According to r2SCAN, the V_{Zr}-F_{O} complex in monoclinic zirconia (P21/c, no. 14) (remark: the host may rearrange around F_O–v_Zr(0); F_O–v_Zr can rearrange into a lower defect) has a (−3/0) defect level above the top of the valence band of 1.03 eV.
At the HSE06 level, F_{O} in AgI3O8 (Pnc2, no. 30) (direct coordinates 0.08 0.25 0.41, Wyckoff symbol 4c) shows a (−1/+1) defect level above the top of the valence band of 1.95 eV and a (−1/+1) defect level below the bottom of the conduction band of 1.77 eV.
At the r²SCAN with HSE06 band edges level, H_{i} in Sc3Ga5O12 (Ia-3d, no. 230) shows a (−1/+1) defect level above the top of the valence band of 4.26 eV and a (−1/+1) defect level below the bottom of the conduction band of 1.19 eV.
According to r²SCAN with HSE06 band edges, Cl_{O} in Pb2NbO2(SeO3)2Cl (P21, no. 4) (Wyckoff position 2a (0.33, 0.51, 0.76)) has a (−1/+1) defect level above the top of the valence band of 2.64 eV and a (−1/+1) defect level below the bottom of the conduction band of 0.95 eV.